Simulation summary

rev-vdW-DF2//r2SCAN+rVV10 predicts that the removal of one surface atom as GeBr(g) on H-terminated Ge(111) surface, one H atop each top Ge atom, after Br substitution of 7.2 H nm⁻² (1.25 nm² supercell) (remark: not checked against measurements; an upper bound) has a ΔE_rem (minimum over sites found, any ligands supplied by the surface) of 3.51 eV.
r2SCAN+rVV10 gives the removal of one surface atom as CH2(g) on hydrogen-terminated diamond(100) (2×1), a single H on every dimer atom, after 3.0 HCl per nm² have adsorbed (1.01 nm² supercell) (remark: not checked against measurements; a rebuilt layer, which a real surface needn't reach; an upper bound) a ΔE_rem (minimum over sites found, any ligands supplied by the surface) of 5.94 eV.
rev-vdW-DF2//r2SCAN+rVV10 predicts that the removal of one surface atom as Si(g) on initially bare 4H-SiC(11-20), after adsorbing 14.9 S per nm² (1.07 nm² cell) (remark: not checked against measurements; a rebuilt layer, which a real surface needn't reach; an upper bound) has a ΔE_rem (minimum over sites found, any ligands supplied by the surface) of 5.41 eV.
HSE06//r2SCAN+rVV10 gives the removal of one surface atom as PF3(g) on F-covered InP(110) at a coverage of 20.4 F atoms/nm², starting from the clean surface (1.47 nm² supercell) (remark: not checked against measurements; a rebuilt layer, which a real surface needn't reach; an upper bound) a ΔE_rem (minimum over sites found, any ligands supplied by the surface) of -0.10 eV.
RPBE//r2SCAN+rVV10 predicts that the removal of one surface atom as GeH2(g) on H-terminated Si0.5Ge0.5(100)-(2×1) (one H per dimer atom) after adsorption of 19.6 O atoms/nm² (1.23 nm² supercell) (remark: not checked against measurements; a rebuilt layer, which a real surface needn't reach; an upper bound; one random arrangement of the alloy) has a ΔE_rem (minimum over sites found, any ligands supplied by the surface) of 2.20 eV.
r2SCAN+rVV10 predicts that the removal of one surface atom as NH3(g) on GaN(0001), with NH2 on three in four of the top Ga atoms and NH3 on the rest, after adsorbing 3.8 HCl per nm² (1.05 nm² cell) (remark: not checked against measurements; a rebuilt layer, which a real surface needn't reach; an upper bound; the polar slab has an unscreened field) has a ΔE_rem (minimum over sites found, any ligands supplied by the surface) of 0.66 eV.
RPBE//r2SCAN+rVV10 predicts that the removal of one surface atom as Ag(g) on initially bare Ag(111), after adsorbing 27.8 F per nm² (0.86 nm² cell) (remark: not checked against measurements; a rebuilt layer, which a real surface needn't reach; an upper bound) has a ΔE_rem (minimum over sites found, any ligands supplied by the surface) of 1.93 eV.
rev-vdW-DF2//r2SCAN+rVV10 gives the removal of one surface atom as H2O(g) on α-quartz SiO2(0001), first with 9.7 F per nm², then with 5.6 HF per nm² adsorbed on top (1.44 nm² supercell) (remark: not checked against measurements; a rebuilt layer, which a real surface needn't reach; an upper bound) a ΔE_rem (minimum over sites found, any ligands supplied by the surface) of 0.95 eV.
r2SCAN+rVV10 predicts that the removal of one surface atom as TiCl4(g) on SrTiO3(001) (tetragonal, SrO-terminated), starting from the bare surface, with 5.0 O per square nanometre exchanged for 2 Cl apiece (1.21 nm² supercell) (remark: not checked against measurements; a rebuilt layer, which a real surface needn't reach; an upper bound) has a ΔE_rem (minimum over sites found, any ligands supplied by the surface) of 7.76 eV.
RPBE//r2SCAN+rVV10 predicts that the removal of one surface atom as PdBr2(g) on Br-covered Pd(111) at a coverage of 7.6 Br atoms/nm², starting from the clean surface (0.79 nm² supercell) (remark: not checked against measurements; a rebuilt layer, which a real surface needn't reach; an upper bound; its electronic state is in doubt; r2SCAN+rVV10's magnetism here may be an artefact) has a ΔE_rem (minimum over sites found, any ligands supplied by the surface) of 0.84 eV.
r2SCAN+rVV10 gives the removal of one surface atom as Rh(g) on Cl-covered Rh(100) at a coverage of 3.5 Cl atoms/nm², starting from the clean surface (1.15 nm² supercell) (remark: not checked against measurements; an upper bound; its electronic state is in doubt) a ΔE_rem (minimum over sites found, any ligands supplied by the surface) of 6.23 eV.
rev-vdW-DF2//r2SCAN+rVV10 gives the removal of one surface atom as TiCl4(g) on a-TiO2(001) (a = anatase), initially bare, with 5.5 O per nm² each replaced by 2 Cl (1.28 nm² supercell) (remark: not checked against measurements; a rebuilt layer, which a real surface needn't reach; an upper bound; the starting surface has a lower form) a ΔE_rem (minimum over sites found, any ligands supplied by the surface) of 0.47 eV.
rev-vdW-DF2//r2SCAN+rVV10 predicts that the removal of one surface atom as CoO(g) on pristine CoSi2(111) slab with Si-Co-Si trilayer termination after O adsorption at 3.6 per nm² (1.10 nm² supercell) (remark: not checked against measurements; a rebuilt layer, which a real surface needn't reach; an upper bound) has a ΔE_rem (minimum over sites found, any ligands supplied by the surface) of 8.12 eV.
RPBE//r2SCAN+rVV10 predicts that the removal of one surface atom as SiBr4(g) on initially clean Si(111)-(2×2) adatom–rest-atom surface after adsorption of 15.6 Br atoms per nm² (1.53 nm² supercell) (remark: not checked against measurements; a rebuilt layer, which a real surface needn't reach; an upper bound) has a ΔE_rem (minimum over sites found, any ligands supplied by the surface) of -0.64 eV.
r2SCAN+rVV10 gives the removal of one surface atom as ZnBr2(g) on initially bare wurtzite ZnO(10-10) with 1.5 × 10¹⁴ O cm⁻² each replaced by 2 Br (1.34 nm² supercell) (remark: not checked against measurements; a rebuilt layer, which a real surface needn't reach; an upper bound) a ΔE_rem (minimum over sites found, any ligands supplied by the surface) of 3.09 eV.
HSE06//r2SCAN+rVV10 gives the removal of one surface atom as AsBr3(g) on Br-covered GaAs(110) at a coverage of 8.9 Br atoms/nm², starting from the clean surface (1.35 nm² supercell) (remark: not checked against measurements; a rebuilt layer, which a real surface needn't reach; an upper bound) a ΔE_rem (minimum over sites found, any ligands supplied by the surface) of 3.09 eV.